formula  symmetry  case  theory  remark  mean density of states in a window of roughly ±0.4 eV centred on EF [states/eV per atom]
orthorhombic BaAgSi  Immm, No. 71  neutral missing Ba atom (VBa), simulation box of 24 atoms  TM  -  0.585
tetragonal TaRuRh2  P4/mmm, No. 123  neutral H at an interstitial site (H_i), simulation box of 32 atoms  r2SCAN+SOC  -  0.677
trigonal Hf3TaS7Se  P3m1, No. 156  neutral missing S atom (VS) (site 4 of 7), simulation box of 36 atoms  r²SCAN  -  0.199
Sr2AgPdNi4Au4  C2  -  r²SCAN  doubtful: the average over energy may be far from the value at the Fermi level itself, and can even change the other way  0.911
orthorhombic TiNiP  Pnma, No. 62  Al substituting for Ni (AlNi), site fraction 1/8  r²SCAN  -  0.574
trigonal ordered HfSe1.5Te0.5  P3m1, No. 156  Sb substituting for Te (SbTe) (site 1 of 2), site fraction 1/8  optB88-vdW  -  0.198
tetragonal IrRhIn2  P4/mmm, No. 123  -  r²SCAN  -  0.410
tetragonal BaIrSnGe  P4/nmm, No. 129  Pd substituting for Ir (PdIr), site fraction 1/8  LDA  -  0.498
orthorhombic Ag5In2Sn  Pmmm, No. 47  Zn substituting for In (ZnIn), Zn doping level: 25%  MS0  -  0.298
tetragonal Y2Au3AgGa4  P-4m2, No. 115  neutral interstitial Y (Y_i), simulation box of 30 atoms  HISS  -  0.286
monoclinic Sr2ZnIn2  C2/m, No. 12  Ga substituting for Zn (GaZn), site fraction 1/6  HISS  -  0.506
AlB2  P6/mmm  Ir substituting for Al, 1 in 24  r2SCAN+SOC  -  0.133